When the reaction N2H4(g) → NH2* + NH2* (dissociative adsorption; NH2 goes to the Ga atom and NH2 to the N atom) at two top atoms that surface each other across a trough (bare Ga and bare N) on clean (10-10) surface of GaN (cell cross-section 1.32 nm² parallel to the surface) is calculated with r2SCAN+rVV10, the new N-Ga bond length in the product is 2.09 Å and the bond distance of the new N-N bond in the product state is 1.47 Å. We ran HSE06 on interstitial H near the interface of HfO2/SiO2 on Si0.75Ge0.25(001) strained to Si (6.6 Å into the Si0.75Ge0.25 from interface 4, the lower (001) face of Si0.75Ge0.25 against SiO2, bonded to 2 Si at charge +1, bonded to 1 Si at charge -1) (remark: one site in one model; a metastable level; this method missed its lab check) and found that its (+1/0) charge transition level above the VBM of Si0.75Ge0.25 is 0.64 eV, its conduction band minimum of Si0.75Ge0.25 minus the (+1/0) charge transition level is 0.27 eV, its thermodynamic transition level ε(+1/0) relative to the valence band maximum of amorphous HfO2 is 4.12 eV, its Ec − E(+1/0), amorphous HfO2 is 1.44 eV, its thermodynamic transition level ε(+1/0) relative to the valence band maximum of amorphous SiO2 is 4.69 eV and its Ec − E(+1/0), amorphous SiO2 is 2.79 eV. When thermal ALD of RuAl on Al-terminated RuAl(100) using RuO4 and then Al(C2H5)3 (doses: 10 Pa for 2 s then 100 Pa for 10 s, with 5 s purges) is calculated with a mean-field microkinetic model on r2SCAN+rVV10//rev-vdW-DF2 (worse than guessing on published processes) (remark: this model missed its lab check; saturation is unsure, as dense layers rebuild the surface; no growth of RuAl, with solid Al2O3 favoured; that may be false, as this functional puts deposition too far uphill; the co-reactant alone keeps depositing its own metal), the net number of Al atoms deposited per unit area per cycle at 200 °C is 0.00 atoms/nm², the net number of Ru atoms deposited per unit area per cycle at 200 °C is 0.00 atoms/nm², the net number of Al atoms deposited per unit area per cycle at 300 °C is 0.00 atoms/nm², the net number of Ru atoms deposited per unit area per cycle at 300 °C is 0.00 atoms/nm², the net number of Al atoms deposited per unit area per cycle at 400 °C is 0.00 atoms/nm² and the net number of Ru atoms deposited per unit area per cycle at 400 °C is 0.00 atoms/nm². We ran r2SCAN molecular dynamics on the recoil ejection of Cl from the surface of surface obtained by adding 5.3 Cl atoms per nm² to bare Ru(0001) (single recoil event of 4.096 eV, outermost Cl knocked outward at 0° to the surface normal, 3 Cl-Ru bonds to the substrate, 0.76 nm² supercell at 0 K) and found that its magnetisation integrated within the Cl's atomic spheres at t = 12.92 fs is 0.00 Bohr magnetons, its magnetisation integrated within the Cl's atomic spheres at t = 24.19 fs is 0.00 Bohr magnetons, its magnetisation integrated within the Cl's atomic spheres at t = 40.5 fs is 0.00 Bohr magnetons, its magnetisation integrated within the Cl's atomic spheres at t = 57.36 fs is 0.00 Bohr magnetons and its magnetisation integrated within the Cl's atomic spheres at t = 82.33 fs is 0.32 Bohr magnetons. We ran B2GP-PLYP-D3(BJ)//ωB97X-D3(BJ) on gaseous WFCl (name: chlorofluorotungsten) (remark: a ground state's spin is unsure) and found that its relative electronic energy of the quintet state (triplet = 0) is 0.04 eV. When the gas-phase reaction CoCp(CO)(N2) → CoCp(N2) + CO is calculated with a collision-limit estimate on CCSD(T)//PBE0-D3(BJ) (remark: not checked against measurements; a ground state's spin is unsure; a large T1 diagnostic), the log10 of the upper-bound first-order rate constant (s⁻¹) in the high-pressure limit at 200 °C is 1.0, the log10 of the upper-bound first-order rate constant (s⁻¹) in the high-pressure limit at 300 °C is 4.1 and the log10 of the upper-bound first-order rate constant (s⁻¹) in the high-pressure limit at 400 °C is 6.2. We ran r2SCAN on Si on Hf's site next to interstitial H in HfO2 (space group Pca21) (in its lowest form at each charge) (remark: not checked against measurements) and found that its relaxation volume at charge -1, Fermi level at the top of the valence band is 7.5 Å3, its defect relaxation volume in charge state -1 at EF = E_CBM is 5.7 Å3, its slope of defect formation energy vs. (001) biaxial tensile strain, charge state -1, Fermi level at VBM is -169 meV/% and its linear coefficient of E_f(ε) for uniaxial stress in the [100] direction, ε > 0 in tension, charge state -1, εF at the VBM is -33 meV/%. When the reaction O-H* + SiHCl3 → O-SiCl3* + H2 on amorphous SiO2 with 4.1×10¹⁴ OH/cm² (1.45 nm² supercell, gas pressure 10 Pa) is calculated with transition-state theory on r2SCAN+rVV10 (remark: this method missed its lab check on sticking probabilities; one patch of a glass that a learned potential made; the slab has a lower form; with estimated vibrations), the log10(net TOF / s⁻¹) at 150 °C, without competing reactions is -8.8, the log10(net TOF / s⁻¹) at 250 °C, without competing reactions is -7.4, the log10(net TOF / s⁻¹) at 350 °C, without competing reactions is -6.5 and the log10(net TOF / s⁻¹) at 450 °C, without competing reactions is -5.8. We ran r2SCAN+rVV10 on P21/c HfO2 with 6.25% of the cations replaced by Y, charge-balanced by O vacancies at 1.56% site concentration (in-plane cell vectors of the polar phase's (001) plane scaled by -3% biaxial strain, own orientation of lowest energy, one special quasi-random Hf30Y2O63 cell) (remark: not checked against measurements) and found that its average clamped static dielectric constant is 16.2, its strain-clamped static relative permittivity normal to the film, longest cell axis out of plane and unique twofold axis in plane is 14.4, its average high-frequency dielectric constant ε∞ is 4.58, its smallest principal component of the clamped static dielectric tensor is 14.1, its intermediate principal component of the static permittivity tensor (clamped) is 16.8 and its largest principal static dielectric constant at fixed strain is 17.8. We ran ωB97M-V/SMD//B3LYP-D4 on the aqueous cleavage of the Si-O bond of Si(OH)3-OH by NH2OH (by its O) (3 extra explicit H2O, [etchant] = 1 M, associative pathway) (remark: this method missed its lab check; the change with temperature is unreliable) and found that its ΔG‡ at 80 °C (maximum rise in G from the reactants or any prior minimum) is 86.2 kJ/mol and its log10 k (Eyring, per bond, k in s⁻¹, 80 °C, 1 M etchant) is 0.1. We ran DLPNO-CCSD(T)/CBS//B3LYP-D4 plus ωB97M-V/SMD solvation on the aqueous cleavage of the Si-N bond of Si(OH)3-NH2 (a cluster model of silicon nitride) by F⁻ (1 further explicit water, etchant at 1 mol/L, associative path) (remark: this method missed its lab check; with so few waters the separated reactants lie too high, so the etchant seems too reactive) and found that its reactant-complex free energy at 25 °C, referenced to the free reactants is -9.9 kJ/mol, its ΔG‡(TS1) vs. separated reactants (Si–F formation, 25 °C) is 9.0 kJ/mol, its Gibbs free energy of the first intermediate (adduct) relative to the separated reactants at 25 °C is -8.7 kJ/mol, its ΔG of TS2 vs. separated reactants (H transfer, 25 °C) is 13.4 kJ/mol, its relative free energy at 25 °C of the adduct formed as the second intermediate, with the sum of the isolated reactants set to zero is 4.8 kJ/mol and its G(INT3, adduct) − G(separated reactants) at 25 °C is -5.2 kJ/mol. When the etch step (*Si)2(*SiCl)SiCl + CF2(g) → (*Si)(*SiCl)SiCl-CF2-*Si (CF2 inserting into the Si-Si back bond) on (2×1)-reconstructed Si(100) surface with each dimer atom capped by a single Cl (computational cell spanning 1.18 nm² in the surface plane) is calculated with r2SCAN+rVV10, the length of the new Si-C bond in the product (shorter of two) is 1.90 Å and the length of the new Si-C bond in the product (longer of two) is 1.94 Å.